Simulation summary

| Formula | Space group | Theory | Bulk modulus K [GPa] |
|---|---|---|---|
| VZn2CdGa3 | C2/m | PET-MAD-S 1.6 (machine-learned potential) | 88 |
| tetragonal Mo₃Cr | No. 123 | PET-OMat-S (machine-learned potential) | 238 |
| monoclinic La₃Pt₃InGaSn | No. 6 | DFT-PBEsol | 102 |
| tetragonal ScPt₂Zn | No. 123 | PET-OMAD-S (machine-learned potential) | 158 |